[DFT (LDA)] hexagonal SnSiO4 (space group P63, no. 173) (remark: doubtful: it includes the strain energy of another functional's geometry): energy of mixing from SiO2 and SnO2 in the P6322 structure = 4.358 meV/atom